According to PBEsol, ScLaBiFeO$_6$ in R3, #146 (remark: not the ground state; doubtful) has an effective mass of electrons of 2.79 m_0.
According to r2SCAN, Ca$_3$S$_2$Se in P$\bar{6}$m2, #187 has an effective mass of electrons of 0.60 m_0.
According to LDA, a freestanding sheet of CrPS$_4$ in C2/m, #12 (number of layers: 2) has an effective mass of electrons of 1.10 m_0.
At the PW91 level, AlScO$_3$ in R32, #155 shows an effective mass of electrons of 1.85 m_0.
At the vdW-DF2 level, In$_2$HfSiO$_7$ in Cm, #8 shows an effective mass of electrons of 0.40 m_0.
At the PBE level, HfGeSi$_2$N$_4$O$_2$ in P1, #1 (remark: doubtful) shows an effective mass of electrons of 0.52 m_0.
At the LDA level, SnGeS$_2$ in Pmc2$_1$, #26 shows an effective mass of electrons of 0.38 m_0.
At the revPBE+D3(BJ) level, a freestanding sheet of 2H-SnS$_2$ in P$\bar{3}$m1, #164 (number of layers: 4) (remark: doubtful: differences from other cells or methods may come from unequal k-meshes, smearings or other settings) shows an effective mass of electrons of 0.39 m_0.